Task: estimate the DFT (r2SCAN) result for iridium substituting for magnesium in MgZn₇Se₈ [F-43m] (ordered phase of the alloy) (remark: this charge state isn't settled).
Answer: QTAIM charge of the Ir atom with the defect in the +1 charge state 0.27 e